{"formula": "Hg₃Be₄S₃Te₄", "sg": "R3m, #160", "xc": "r2SCAN", "a-axis lattice constant [Å]": 4.023, "unit cell dimension c [Å]": 71.91, "density [g/cc]": 6.152, "nearest-neighbor distance averaged over all atoms [Å]": 2.380}
{"formula": "WMo3N4", "sg": "C2/m", "case": "-1% uniaxial strain along [001]", "xc": "r2SCAN", "electronic density of states near the Fermi level (within about 0.2 eV) [states/eV per atom]": 0.421, "strain energy per atom [meV per atom]": 1.610, "axial stress under uniaxial loading (tensile positive) [GPa]": -4.722}
{"formula": "Cs2HI", "sg": "P4/mbm", "case": "+1% biaxial strain in the (001) plane", "xc": "MS2", "volume [Å³ per atom]": 43.9}
{"formula": "Hf₃Au₅", "sg": "P4/mmm, #123", "xc": "r2SCAN", "volume [Å³ per atom]": 18.5}
{"formula": "AuPd₄", "sg": "Immm, #71", "xc": "r2SCAN", "density [g/cc]": 13.40, "nearest-neighbor distance averaged over all atoms [Å]": 2.759, "a-axis lattice constant [Å]": 2.802, "unit-cell edge length b [Å]": 3.927, "unit cell dimension c [Å]": 14.03, "minimum distance from Au to any other atom [Å]": 2.802}
{"formula": "InAl₂Ga₂Sb₃As₂", "sg": "Cm, #8", "xc": "SevenNet-l3i5 (machine-learned potential)", "remark": "without LO-TO splitting", "highest Γ-point phonon frequency [cm-1]": 302}
{"formula": "Sc2CrPt9", "sg": "P4/mmm", "xc": "PBEsol+DMFT", "calculated energy gap [eV]": 0.00}
{"formula": "Ba₂AgCd₄Al₃", "sg": "P4̄m2, #115", "xc": "PBEsol", "E_f [eV/atom]": -0.21}
{"formula": "AlGaN₂", "sg": "P3m1, #156", "xc": "ωB97X", "calculated energy gap [eV]": 8.31}
{"formula": "MnFe₃", "sg": "Pmmn, #59", "xc": "SevenNet-0 (machine-learned potential)", "wavenumber of the lowest-lying optical phonon at the Brillouin zone centre (negative if imaginary) [cm-1]": 101.9}
{"formula": "Ti₂VS₄Te₂", "sg": "P3m1, #156", "case": "on the lattice of W2VS4Te2", "xc": "HSE06+D3(BJ)", "net magnetic moment μ [μ_B/atom]": 0.14}
{"formula": "CsRbK₂Cl₄", "sg": "P2/m, #10", "xc": "r2SCAN", "energy at which optical absorption first reaches 10 per micrometre [eV]": 6.479, "reflectivity R(λ = 589 nm) [%]": 5.228, "589 nm refractive index": 1.593, "optical constant k at λ = 589 nm": 0.000, "193 nm refractive index": 1.962, "optical constant k at λ = 193 nm": 0.132}
{"formula": "Sc2FeIr", "sg": "P4/mmm", "xc": "LDA", "remark": "doubtful: it includes the strain energy of another functional's geometry", "E_f [eV/atom]": -0.57}
{"formula": "Ba2Mg4Au2ZnCd", "sg": "P4mm", "xc": "AM05", "remark": "doubtful: it includes the strain energy of another functional's geometry", "E_f [eV/atom]": -0.35}
{"formula": "NiPd₅In₄", "sg": "C2/m, #12", "case": "on the lattice of NiAu5In4", "xc": "HSE06", "calculated energy gap [eV]": 0.00}
{"formula": "LuClAt₂", "sg": "R3m, #160", "xc": "r2SCAN+D3(BJ)", "volume [Å³ per atom]": 35.1}
{"formula": "NaAlTe₂", "sg": "P3̄m1, #164", "xc": "PBEsol", "C13 [GPa]": 17.37, "C33 [GPa]": 59.08, "C44 [GPa]": 17.21, "Voigt-Reuss-Hill Poisson ratio ν_VRH": 0.262, "longitudinal wave velocity of the polycrystalline aggregate [km/s]": 3.731, "polycrystalline transverse sound velocity [km/s]": 2.119}
{"formula": "VRuFeIn", "sg": "F-43m", "xc": "HSE06", "volume [Å³ per atom]": 13.9}
{"formula": "Cs₃SF", "sg": "Pm3̄m, #221", "case": "on the lattice of Rb3SF", "xc": "DSH", "optical constant k at λ = 589 nm": 0.000}
{"formula": "TiNi₄Al₅", "sg": "P4/mmm, #123", "case": "+2% biaxial strain in the (001) plane, other dimensions held", "xc": "PBEsol", "reflectivity R(λ = 589 nm) [%]": 47.92, "589 nm refractive index": 2.554, "optical constant k at λ = 589 nm": 2.643, "193 nm refractive index": 1.587, "optical constant k at λ = 193 nm": 2.350}
{"formula": "MgCN2", "sg": "R-3m", "xc": "rev-vdW-DF2", "volume [Å³ per atom]": 10.9}
{"formula": "Ga₂SeTe₂", "sg": "Imm2, #44", "case": "+0.75% uniaxial strain along [100]", "xc": "HSE06", "me* [m_0]": 0.16}
{"formula": "SbOI", "sg": "P4/nmm, #129", "xc": "HSE06+D3", "calculated direct gap Eg,dir [eV]": 2.412, "median energy of optical excitations [eV]": 5.245}
{"formula": "Ba3SrZn3Cl14", "sg": "P31m", "xc": "PBEsol+D3", "remark": "doubtful: it includes the strain energy of another functional's geometry", "E_f [eV/atom]": -2.31}